compound & space group & functional & remark & result \\
\hline
IrSi3P2 & P1 & DFT (r2SCAN) & - & nearest-neighbour Si–P distance 2.25 Å; nearest-neighbour spacing d(Si–Si) 2.29 Å; nearest-neighbour Ir–Si distance 2.36 Å \\
NdPrN2 & R-3m & hybrid DFT (HSE06) & 4f levels left out & calculated E_gap 0.56 eV \\